Simulation summary

Crystal  Symmetry  Case  Method  Remark  Result
[SnI(H2O)5]⁺(aq)  -  pentagonal pyramidal, singlet  ωB97M-V/SMD//B3LYP-D4 with 12 explicit outer waters  -  total charge on the outer waters from IAO population analysis 0.31 e
NbN  P-6m2, #187  C diffusing interstitially, at rest C takes a site of N and pushes that atom out, in the slowest direction, along [001]  RPBE + harmonic transition-state theory on rescaled r2SCAN geometries and vibrations  not checked against measurements; most of the impurity would be trapped at vacancies, so a measured diffusivity would be lower  log₁₀[D(100 °C)/(m² s⁻¹)] -44.7; log₁₀[D(400 °C)/(m² s⁻¹)] -27.9; log₁₀[D(800 °C)/(m² s⁻¹)] -20.1; Arrhenius activation energy E_a of diffusion at 400 °C 2.80 eV; log10 of the diffusion pre-exponential factor D_0 (m²/s) at 400 °C -7.0
dissociation of adsorbed AlH2I into AlH2* and I* on Al-terminated ZrAl3(110) (D0₂₃ structure)  -  -  rev-vdW-DF2  this method puts whole depositions too far uphill  ΔE_rxn (species adsorbed separately) 0.04 eV
ruthenium silicide (RuSi)  Pm-3m, cubic  random distribution of F on the Ru sublattice, 6.1 defects per 100 lattice sites, i.e. 12% of the Ru sublattice  DFT-PBEsol  many defects may have changed form on relaxing  mass density 7.94 g/cm³; volume change relative to the perfect crystal with the same number of lattice sites (uncertainty at least 0.5 percentage points) 0.7 %
the reaction SiH3Cl* → SiH3* + Cl* on Co/Si-terminated CoSi(100) precovered with 3.4 CH2CHCH2 per nm²  -  1.17 nm² cell  rev-vdW-DF2  not checked against measurements; the layer rearranges into a higher form than its reference, and a lower one may exist; it may split as it lands  ΔE_rxn (species adsorbed separately) -0.27 eV
formation of Co(SiH3)2Cl2 from CoCl2 and Si2H6 by gas-phase oxidative addition  -  -  r2SCAN-D4 on a saddle from the learned potential OrbMol-v2  not checked against measurements; DFT didn't confirm this saddle  transition-state electronic energy relative to the separated reactants (doublet path, step 2 of 2) 11.9 kJ/mol
Al(C2H5)3 on hfac-covered Al-terminated θ-CuAl2(001) (1.1 hfac per nm²)  -  1.83 nm² cell, hfac: hexafluoroacetylacetonate  r2SCAN+rVV10//rev-vdW-DF2  the same calculation in rev-vdW-DF2 missed its lab check on clean surfaces; the surface itself rearranges; the clean surface's cell may differ in width  change in E_ads with respect to the pristine surface (positive = less strongly bound) -0.08 eV
O diffusion in bulk W  -  -  DFT-r2SCAN  this method missed its lab check  energy of O in the substitutional position above its ground-state configuration there 0.28 eV; E(O_i) − E(most stable O state there) 0.00 eV
amorphous indium gallium zinc oxide with an atomic ratio of In:Ga:Zn = 2:1:3  -  In atom (bonded to 6 O at 2.08 to 2.30 Å), defect-free, quenched sample 6  LAK on r2SCAN geometries  such values missed their lab check, which had only other elements; a learned potential made the glass  ¹¹⁵In quadrupolar coupling constant C_Q -245 MHz
polar o-phase ZrO2 (Pca2_1) doped with Mg on 3.12% of cation sites, with 1.56% of the O sites vacant for charge compensation and a further 3.12% vacant uncompensated  -  stress-free, one quasi-random Zr31MgO61 cell  DFT (LDA)  not checked against measurements  one third of the trace of the static dielectric tensor at fixed strain 26.7; one third of the trace of the optical dielectric tensor 5.89; ε_11^S (static, a = long axis) 21.9; static dielectric constant along b at fixed strain 27.7; static dielectric constant parallel to the polarization axis c at constant strain 30.4
Sc-terminated ScSi(010) slab with Ni substituted at one Sc site 2.6 Å below the surface  -  axes c < a < b, Ni relaxes off the site  rev-vdW-DF2  -  height of the nickel atom over the uppermost atoms of the pristine surface -3.03 angstrom; off-site relaxation distance of nickel 0.83 angstrom; distance between Ni and the closest Si atom 2.35 angstrom; distance between Ni and the closest Sc atom 2.87 angstrom; AIM atomic charge q_Ni -0.42 e; largest atomic displacement in the host lattice 0.17 angstrom
amorphous Ga-Zn oxide (Ga:Zn = 1:5)  -  O atom (bonded to 2 Ga and 2 Zn; 2.59 Å from the defect) at an O vacancy holding one H (charge -1; as H on metal; the missing O was bonded to 1 Ga and 3 Zn; nearest metals Ga at 1.6 Å, Zn at 1.8 Å, Zn at 2.1 Å, Zn at 2.7 Å and Ga at 3.2 Å)  DFT-r2SCAN  such values missed their lab check; a learned potential made the glass; metals trap two of the electrons, and in HSE06 such forms are almost never as stable as charge +1; the sign means little, as η is near 1  ¹⁷O QCC (C_Q) 2.39 MHz; electric field gradient asymmetry parameter 0.91